* NiPtO2 in R-3m: r2SCAN meta-GGA E<sub>form</sub> -0.92 eV atom⁻¹
* orthorhombic Ba2SiO4 in Pnma: r2SCAN meta-GGA lattice thermal conductivity κ<sub>a</sub> at 300 K from r2SCAN BTE calculations 1.26 W/(m K), κ<sub>lat</sub>,b (300 K, BTE, r2SCAN) 1.15 W/(m K), lattice contribution to the c-axis thermal conductivity at 300 K from Boltzmann transport theory at the r2SCAN level 1.01 W/(m K), Λ<sub>50</sub> at 300 K (phonon BTE, r2SCAN) 9.3 nm, isotope-pure κ<sub>ph</sub> at T = 300 K, averaged over directions (BTE, r2SCAN) 1.15 W/(m K), relative weight of four-phonon processes in the scattering of heat-conducting phonons at 300 K (r2SCAN Boltzmann transport) 22.1 %
* (0001) rhombohedral Nb<sub>5</sub>Al<sub>2</sub>C<sub>3</sub> surface in R-3m, rhombohedral: r2SCAN+rVV10 surface formation energy 2.71 J/m^2
* orthorhombic Y<sub>4</sub>AsS<sub>2</sub> in Cmcm, orthorhombic: r2SCAN meta-GGA E<sub>form</sub> -1.77 eV atom⁻¹
* YTi2O5 in Pmn21: r2SCAN+U net magnetic moment μ 0.00 μB per atom
* trigonal YZr<sub>2</sub>N<sub>3</sub> in P-3m1, trigonal: GGA-PBEsol room-temperature resistivity 15.4 μΩ-cm
* (1 1 2) tetragonal YCu<sub>2</sub>Ge<sub>2</sub> surface in I4/mmm, tetragonal: r2SCAN+rVV10 WF 4.42 eV
* rhombohedral Ti<sub>5</sub>CN<sub>4</sub> in R-3m, rhombohedral: r2SCAN meta-GGA relative width of the superconducting gap distribution on the Fermi surface in r2SCAN, with any spin-orbit coupling correction 40 %, r2SCAN London penetration depth λ<sub>L</sub> in the clean limit, including any SOC correction 39 nm, clean-limit coherence length (r2SCAN, with any SOC correction) 65 nm, electron–phonon coupling constant times mean square phonon energy (r2SCAN, including any spin–orbit correction) 1255 meV², ω<sub>ln</sub> 35.6 meV
* tetragonal NaMnAs in P4/nmm, tetragonal: r2SCAN meta-GGA E<sub>form</sub> -0.68 eV atom⁻¹
* (1 1 1) orthorhombic GdGa surface in Cmcm, orthorhombic: r2SCAN meta-GGA WF 3.62 eV
* orthorhombic SrPd<sub>3</sub>O<sub>6</sub> in Cmmm, orthorhombic: HSE06 hybrid DFT calculated E<sub>gap</sub> 1.07 eV
* cubic NbFeSb in F-43m, cubic: r2SCAN+rVV10 low-frequency dielectric constant 40.2
* (3 1 1) cubic Fe<sub>2</sub>CoGa surface in F-43m, cubic: r2SCAN meta-GGA surface formation energy 2.02 J/m^2
* tetragonal BaBi<sub>2</sub>Ta<sub>2</sub>O<sub>9</sub> in I4/mmm, tetragonal: DD-r2SCANH with spin-orbit coupling calculated E<sub>gap</sub> 3.69 eV
* B8 BeTe: r2SCAN+rVV10 shear modulus of elasticity 17 GPa, Young's modulus E 48 GPa
* orthorhombic Sc<sub>2</sub>BiTe in Pbcm, orthorhombic: r2SCAN meta-GGA current spin polarization P (majority minus minority) 0.00 %, min. plasma freq. over all directions 2.40 eV, ħω_p (largest principal component) 3.64 eV, ρλ 25.0 10⁻¹⁶ Ω m², resistivity times electron mean free path along the axis where the product is smallest 15.9 10⁻¹⁶ Ω m², ρ<sub>0λ</sub> along the worst transport axis 37.2 10⁻¹⁶ Ω m²